{"compound": "N on Si's site with added H near the interface of HfO2/SiO2 on Si0.75Ge0.25(001) strained to Si", "system": "2.7 Å into Si0.75Ge0.25 from interface 1 (top (001) face of Si0.75Ge0.25, in contact with SiO2)", "method": "HSE06", "remark": "one site in one model; not checked against measurements", "binding energy (positive if bound) relative to interstitial H 6.6 Å into the Si0.75Ge0.25 (Fermi level at the VBM of Si0.75Ge0.25) [eV]": 1.91, "binding energy (positive if bound) relative to interstitial H 6.6 Å into the Si0.75Ge0.25 (Fermi level at mid-gap of Si0.75Ge0.25) [eV]": 2.37, "binding energy (positive if bound) relative to interstitial H 6.6 Å into the Si0.75Ge0.25 (Fermi level at the CBM of Si0.75Ge0.25) [eV]": 1.62}